NiSi2 (Fm-3m), dissolved Ca, rich limits set by the pure elements or spontaneous vacancies, ignoring other compounds by DFT-r2SCAN (remark: this method missed its lab check) => equilibrium activation energy of diffusion by Si vacancies, from its most stable site (Ni-rich) 0.77 eV, equilibrium activation energy of diffusion by Si vacancies, from its most stable site (Si-rich) 0.94 eV
S-substituted polar orthorhombic ZrO2 (Pca2_1) with S on 3.12% of the anion sites, free of stress, Zr32O62S2 per cell, coherent 180° polarization switching through the tetragonal (t) phase by HSE06 on r2SCAN+rVV10 geometries (remark: not checked against measurements; the tetragonal structure is distorted) => switching barrier 68.8 meV per formula unit
non-crystalline In–Ga–Zn oxide with [In]:[Ga]:[Zn] = 1:1:2, O atom (bonded to 2 In and 1 Ga at 1.83 to 2.29 Å), defect-free quenched configuration #8 by DFT-r2SCAN (remark: such values missed their lab check; a learned potential made the glass) => quadrupole coupling C_Q of ¹⁷O 4.78 MHz, field-gradient asymmetry η 0.56
the reaction Ta(CH3)3Cl2* → Ta(CH3)3Cl* + Cl* on Si-terminated TaSi2(10-12) precovered with 13.8 H per nm², 1.53 nm² cell by harmonic transition-state theory on optB88-vdW//rev-vdW-DF2 (remark: the same calculation in rev-vdW-DF2 missed its lab check on clean surfaces' barriers; the surface itself rearranges; may be too fast, as any rise to the separated fragments isn't counted) => log10 of the forward rate constant in s⁻¹ (200 °C) 1.8, log10 of the forward rate constant in s⁻¹ (300 °C) 3.6, log10 of the forward rate constant in s⁻¹ (400 °C) 4.8, log10 of the reaction probability per collision from the gas (300 °C, if the layer doesn't block it) -7.8